Calculated properties

## Zr2Br6Cl (C2/m)
vdW-DF-cx results
ρ: 4.19 g/cm³
energy relative to competing phases: 16 meV/atom

## intermetallic LiCa (Pm-3m)
DFT-PBEsol results
atomic volume: 30.6 Å3/atom

## PbMg(BO3)2 (R-3)
HSE06+D3 results
formation energy from the elements: -2.15 eV per atom

## WOSe3 (C2/c), (010) face
r2SCAN+rVV10 results
E_surf: 0.13 J m-2

## AgReO4 (I41/a)
hybrid DFT (HSE06) results
theoretical minimum direct band gap: 3.73 eV

## SiOS (P212121)
hybrid DFT (HSE06) results
theoretical minimum direct band gap: 5.70 eV

## Zn ZIF with Br at position 2 and Br at 4 and 5
PBE-D3 results
index of refraction: 1.537
static relative permittivity: 2.70
diameter of the largest sphere that fits in the pores: 9.49 Å

## Hf4Hg2CN2 (P-3m1), (0001) face
r2SCAN+rVV10 results
E_surf: 1.11 J m-2

## ThPI (R-3m), (0001) face
rev-vdW-DF2 results
ionization potential: 5.13 eV

## CuHgCl3 (copper mercury chloride) (P21/m)
r2SCAN+rVV10 results
ρ: 5.12 g/cm³
cohesive energy Ec: 2.46 eV per atom

## La2NiI (lanthanum nickel iodide) (P63/mmc)
r2SCAN+rVV10 results
ρ: 6.25 g/cm³
cohesive energy Ec: 4.52 eV per atom
electronic density of states at the Fermi level N(EF): 0.79 per eV per atom

## LaPd2Ge2 (lanthanum palladium germanide) (I4/mmm)
DFT (r2SCAN) results
net spin moment: 0.00 Bohr magnetons per atom